Crystal	Method	Remark	Bond dissociation energy D_0 [eV]
cleavage of the NiCl–O bond in gas-phase NiOCl	B2GP-PLYP-D3(BJ)//ωB97X-D3(BJ)	not checked against measurements; spin-contaminated; an electronic state is unsure	3.62